Crystal; Case; Functional; Remark; Result
decomposition of surface-bound CH3CH(CH3)OH to surface-bound CH3CH(CH2)OH and H on Mo(110) with 5.3 coadsorbed Br atoms per nm²; surface cell area 1.12 nm²; harmonic transition-state theory on rev-vdW-DF2; "this method missed its lab check on clean surfaces' barriers; the layer rearranges into a higher form than its reference, and a lower one may exist; may be too fast, as any rise to the separated fragments isn't counted"; "log10 k_f(200 °C) in s⁻¹ 4.7; log10 k_f(300 °C) in s⁻¹ 6.1; log10 k_f(400 °C) in s⁻¹ 7.0"
reaction Ir(hfac)(CO)2* → Ir(CF3C(O)CC(CF3)O)(CO)2* + H* on Ir(211) precovered with 5.5 H per nm²; 1.82 nm² cell, hfac: hexafluoroacetylacetonate; harmonic transition-state theory on r²SCAN+rVV10//rev-vdW-DF2; "the same calculation in rev-vdW-DF2 missed its lab check on clean surfaces' barriers; may be too fast, as any rise to the separated fragments isn't counted"; "log10 k_f(200 °C) in s⁻¹ 0.0; log10 k_f(300 °C) in s⁻¹ 2.3; log10 k_f(400 °C) in s⁻¹ 3.9; decadic logarithm of the reactive sticking coefficient at 300 °C in the absence of blocking by the layer 0.0"
dissociation of adsorbed Rh(hfac)(CO)2 into adsorbed Rh(CF3C(O)CC(CF3)O)(CO)2 and adsorbed H on Rh(111) carrying 11.4 preadsorbed Al atoms per nm²; 1.57 nm² cell, hfac: hexafluoroacetylacetonate; harmonic transition-state theory on r²SCAN+rVV10//rev-vdW-DF2; "the same calculation in rev-vdW-DF2 missed its lab check on clean surfaces' barriers; the surface itself rearranges; it may split as it lands; the layer has a lower arrangement that the search missed; the layer rearranges into a higher form than its reference, and a lower one may exist; the search may have missed a lower arrangement of the layer; the slab's lower magnetic state isn't used; may be too fast, as any rise to the separated fragments isn't counted"; "log10 k_f(200 °C) in s⁻¹ -9.2; log10 k_f(300 °C) in s⁻¹ -5.3; log10 k_f(400 °C) in s⁻¹ -2.6"
surface reaction CH3CH2OH* → CH2CH2OH* + H* on the (0001) face of ruthenium at an initial methylcyclopentadienyl (MeCp) coverage of 1.9 nm⁻²; surface cell area 1.59 nm²; harmonic transition-state theory on RPBE//rev-vdW-DF2; the reactant is unbound in this method, so this means little; "log10 k_f(200 °C) in s⁻¹ 1.3; log10 k_f(300 °C) in s⁻¹ 3.2; log10 k_f(400 °C) in s⁻¹ 4.5"
reaction H2O* + Cl* → HCl* + OH* on Ni/Si-terminated NiSi(010) (axes b < a < c); -; harmonic transition-state theory on rev-vdW-DF2; this method missed its lab check on barriers; "200 °C forward rate constant per site at unit coverages, log10(k/s⁻¹) 9.5; 300 °C forward rate constant per site at unit coverages, log10(k/s⁻¹) 10.1; 400 °C forward rate constant per site at unit coverages, log10(k/s⁻¹) 10.5; base-10 logarithm of the per-site reverse rate constant in s⁻¹ at 300 °C and unit coverages 12.3"
the reaction CCHCHCCHC* → CHCHCCHC* + C* on Mo/Si-terminated tetragonal MoSi2(110); -; harmonic transition-state theory on r²SCAN+rVV10//rev-vdW-DF2; "the same calculation in rev-vdW-DF2 missed its lab check on barriers; the barrier may be too low, as DFT didn't follow the whole path"; "log10 k_f(200 °C) in s⁻¹ -4.1; log10 k_f(300 °C) in s⁻¹ -1.1; log10 k_f(400 °C) in s⁻¹ 1.0; base-10 logarithm of the per-site reverse rate constant in s⁻¹ at 300 °C and unit coverages 1.5"
CH3N* dissociation to CH2N* + H* on the (110) face of Al-terminated D0₂₃ (ZrAl3-type) ZrAl3; -; harmonic transition-state theory on r²SCAN+rVV10//rev-vdW-DF2; the same calculation in rev-vdW-DF2 missed its lab check on barriers; "log10 k_f(200 °C) in s⁻¹ 2.4; log10 k_f(300 °C) in s⁻¹ 4.2; log10 k_f(400 °C) in s⁻¹ 5.5; base-10 logarithm of the per-site reverse rate constant in s⁻¹ at 300 °C and unit coverages 5.5"